When an orthorhombic (Pca2_1) Hf0.5Zr0.5O2(111) ferroelectric capacitor with Ru(0001) electrodes at zero bias (6 cation planes thick, ordered alloy, hcp Ru strained to fit the film, abrupt single-domain model, polarization counted from cubic fluorite, with 1/2 O added and 1/2 H added for each outermost cation at its top interface, polarized toward the top interface, planes counted from the interface that the polarization points away from) is calculated with r2SCAN+rVV10 (remark: not checked against measurements; the film became distorted at an interface), the Bader charge averaged over the cations in cation plane 1 is 2.58 e, the Bader charge averaged over the cations in cation plane 2 is 2.67 e, the Bader charge averaged over the cations in cation plane 3 is 2.67 e, the Bader charge averaged over the cations in cation plane 4 is 2.67 e, the Bader charge averaged over the cations in cation plane 5 is 2.67 e and the Bader charge averaged over the cations in cation plane 6 is 2.61 e.